With r²SCAN-D4//ωB97X-D3(BJ), we obtain for the gas-phase ion-pair formation e⁻ + HNEtMe → CH3NHCHCH3⁺ + H⁻ + e⁻ (parent molecule: ethylmethylamine) (remark: not checked against measurements) a 0 K thermochemical limit for the reaction of 8.38 eV. With CCSD(T)//ωB97X-D3(BJ), we obtain for the gas-phase dissociative ionization e⁻ + GaH2(NMe3) → GaH(NMe3) + H⁺ + 2 e⁻ (remark: not checked against measurements) a 0 K thermochemical limit for the reaction of 15.62 eV. With CCSD(T)//ωB97X-D3(BJ), we obtain for the gas-phase DEA reaction MoCl₃Br₂ + e⁻ → MoCl₃Br + Br⁻ (remark: not checked against measurements; some of this molecule's thresholds have a large triples correction) a 0 K thermochemical limit for the reaction of -1.99 eV. Calculations on dissociative ionization of gaseous CoFCl into CoF + Cl⁺ + 2 e⁻ by electron impact with B2GP-PLYP-D3(BJ)//ωB97X-D3(BJ) (remark: not checked against measurements; a ground state's spin is unsure) yield a 0 K thermochemical limit for the reaction of 17.35 eV. Calculations on F-atom loss on electron ionization of gaseous CuF(OH) (products: Cu(OH)⁺ + F + 2 e⁻) with B2GP-PLYP-D3(BJ)//ωB97X-D3(BJ) (remark: not checked against measurements) yield a 0 K thermochemical limit for the reaction of 12.65 eV. Calculations on dissociative ionization of gaseous RuH₂ into RuH + H⁺ + 2 e⁻ by electron impact with B2GP-PLYP-D3(BJ)//ωB97X-D3(BJ) (remark: not checked against measurements) yield a 0 K thermochemical limit for the reaction of 16.10 eV. Calculations on the gas-phase ion-pair formation e⁻ + CF2CFCF2 → CF2=C=CF2⁺ + F⁻ + e⁻ (parent molecule: pentafluoroallyl radical) with B2GP-PLYP-D3(BJ)//ωB97X-D3(BJ) (remark: not checked against measurements) yield a 0 K thermochemical limit for the reaction of 9.31 eV. Calculations on the reaction YBr₂(NH₂)(g) + e⁻ → YBr(NH₂)⁻(g) + Br(g) with r²SCAN-D4//ωB97X-D3(BJ) (remark: not checked against measurements) yield a 0 K thermochemical limit for the reaction of 3.90 eV. With r²SCAN-D4//ωB97X-D3(BJ), we obtain for the reaction MoHF(g) + e⁻ → MoH⁻(g) + F(g) (remark: not checked against measurements; a ground state's spin is unsure) a 0 K thermochemical limit for the reaction of 4.69 eV. Calculations on the gas-phase ion-pair dissociation e⁻ + PtO₃ → PtO₂⁺ + O⁻ + e⁻ with PBE0-D3(BJ)//ωB97X-D3(BJ) (remark: not checked against measurements; the double hybrid and the other functionals disagree) yield a 0 K thermochemical limit for the reaction of 12.62 eV. Calculations on the gas-phase dissociative electron attachment e⁻ + InMe2(NiPr2) → InMe(NiPr2)⁻ + CH3 with r²SCAN-D4//ωB97X-D3(BJ) (remark: not checked against measurements) yield a 0 K thermochemical limit for the reaction of 0.90 eV. With r²SCAN-D4//ωB97X-D3(BJ), we obtain for the gas-phase dissociative electron attachment e⁻ + SiF(NMe2)2 → Si(NMe2)2 + F⁻ (remark: not checked against measurements) a 0 K thermochemical limit for the reaction of 1.60 eV.